DFT results

formula & symmetry & system & theory & result \\
\hline
BInTaTi$_2$ & P4/mmm & - & GGA-PBEsol & electronic density of states near the Fermi level (within about 0.2 eV) 0.692 states/eV per atom; Voigt–Reuss–Hill shear modulus 88.34 GPa; isotropic Young's modulus in the Voigt–Reuss–Hill (VRH) scheme 222.4 GPa; elastic stiffness c11 301.6 GPa; elastic stiffness c12 67.15 GPa; elastic stiffness c13 72.79 GPa \\
C$_2$HfNZr$_2$ & P$\bar{3}$m1 & - & HSE & electronic density of states near the Fermi level (within about 0.2 eV) 0.139 states/eV per atom \\
Hf2S & P63/mmc & +2.4% uniaxial strain along [11-20], other dimensions held & r²SCAN & electronic density of states near the Fermi level (within about 0.2 eV) 0.403 states/eV per atom; uniaxial stress σ (positive in tension) 4.808 GPa \\
LuTiSi & P4/nmm & - & GGA-PBEsol & electronic density of states near the Fermi level (within about 0.2 eV) 0.904 states/eV per atom; direction-averaged Drude plasma frequency 2.758 eV; in-plane Drude plasma frequency 3.094 eV; intraband plasma energy for polarisation parallel to the c axis 1.917 eV; ρ$_{0λ}$ averaged over transport directions 17.67 10⁻¹⁶ Ω m²; ρλ figure of merit for basal-plane transport 14.06 10⁻¹⁶ Ω m² \\
Hf2TiN3 & I4/mmm & - & HSE & electronic density of states near the Fermi level (within about 0.2 eV) 0.274 states/eV per atom \\
Mo3Rh2Co & P-6m2 & at 2 GPa & SCAN & electronic density of states near the Fermi level (within about 0.2 eV) 0.926 states/eV per atom; spin polarization near the Fermi level -5.49 %; maximum local spin moment 1.276 μB \\
Ba$_2$GeSn & Amm2 & +0.75% biaxial strain in the (001) plane & optB88-vdW & electronic density of states near the Fermi level (within about 0.2 eV) 0.394 states/eV per atom; mean Fermi speed 3.437 10⁵ m/s; total energy per atom referenced to zero strain 0.644 meV per atom; mean in-plane stress σ$_∥$ (positive = tensile) 0.436 GPa \\
LaNiGa & P4/nmm & - & GGA-PBEsol & electronic density of states near the Fermi level (within about 0.2 eV) 0.654 states/eV per atom; elastic stiffness c11 133.8 GPa; elastic stiffness c12 18.33 GPa; elastic stiffness c13 76.23 GPa; elastic stiffness c33 76.37 GPa; elastic stiffness c44 2.24 GPa \\
AgAu$_2$In$_2$Sn & P$\bar{4}$m2 & -2.25% biaxial strain in the (001) plane & WC & electronic density of states near the Fermi level (within about 0.2 eV) 0.328 states/eV per atom \\
Co2Si3 & P-3m1 & - & r²SCAN & electronic density of states near the Fermi level (within about 0.2 eV) 0.294 states/eV per atom; direction-averaged Drude plasma frequency 3.203 eV; in-plane Drude plasma frequency 3.249 eV; intraband plasma energy for polarisation parallel to the c axis 3.108 eV; ρ$_{0λ}$ averaged over transport directions 22.18 10⁻¹⁶ Ω m²; ρλ figure of merit for basal-plane transport 22.70 10⁻¹⁶ Ω m² \\
In$_2$Sn$_2$Te$_5$ & P$\bar{3}$m1 & - & r²SCAN+rVV10 & electronic density of states near the Fermi level (within about 0.2 eV) 0.189 states/eV per atom \\
Ge$_3$Sn & P$\bar{4}$m2 & - & TPSS & electronic density of states near the Fermi level (within about 0.2 eV) 0.052 states/eV per atom \\
As$_2$InZn & P2/m & - & optB88-vdW & electronic density of states near the Fermi level (within about 0.2 eV) 0.392 states/eV per atom; mean Fermi speed 7.694 10⁵ m/s \\
PTiW & Pmmn & - & GGA-PBEsol & electronic density of states near the Fermi level (within about 0.2 eV) 0.632 states/eV per atom; Voigt–Reuss–Hill shear modulus 95.84 GPa; isotropic Young's modulus in the Voigt–Reuss–Hill (VRH) scheme 250.3 GPa; direction-averaged Drude plasma frequency 3.991 eV; ρ$_{0λ}$ averaged over transport directions 12.33 10⁻¹⁶ Ω m²; VRH Poisson's ratio 0.306 \\
TaTi5C3 & P31m & - & r²SCAN & electronic density of states near the Fermi level (within about 0.2 eV) 0.838 states/eV per atom \\
Ni$_3$Rh & Pm$\bar{3}$m & - & HSE & electronic density of states near the Fermi level (within about 0.2 eV) 0.346 states/eV per atom; spin polarization near the Fermi level -52.67 %; Voigt–Reuss–Hill shear modulus 91.27 GPa; isotropic Young's modulus in the Voigt–Reuss–Hill (VRH) scheme 233.6 GPa; elastic stiffness c11 218.5 GPa; elastic stiffness c12 155.7 GPa \\